{"formula": "Ir(CH₃)(CO)₃* → Ir(CO)₃* + CH₃* on Al/Ir-terminated IrAl(110)", "xc": "r2SCAN+rVV10//rev-vdW-DF2", "remark": "this method puts whole depositions too far uphill", "ΔE of reaction with adsorbates at infinite separation [eV]": -0.10}
{"formula": "α-cristobalite SiO2(101) with 4.9 single silanols per nm²", "case": "reaction O-H* + Ru(EtCp)2 → O-Ru(EtCp)* + EtCpH (Ru(EtCp)2 = bis(ethylcyclopentadienyl)ruthenium) at a full inhibitor layer of (dimethylamino)trimethylsilane (bound by SiMe3(NMe2) + H* → SiC3H9* + C2H7N; 2.5 per nm²), less one molecule per cell,, 1.63 nm² cell", "xc": "HSE06-D3(BJ)//r2SCAN+rVV10", "remark": "not checked against measurements; the separated products may be too high", "reaction energy from the separated reactants to the separated products [eV]": 1.97}
{"formula": "reaction cyclo[C(C(C)(CH2))CHCHC(CO)CHCH]* → cyclo[C(CC)CHCHC(CO)CHCH]* + CH2* on Ru(10-11)", "xc": "rev-vdW-DF2", "remark": "not checked against measurements", "ΔE of reaction with adsorbates at infinite separation [eV]": 0.12}
{"formula": "the reaction PF2O* → PFO* + F* on Ir(111)", "xc": "rev-vdW-DF2", "remark": "not checked against measurements", "ΔE of reaction with adsorbates at infinite separation [eV]": 0.69}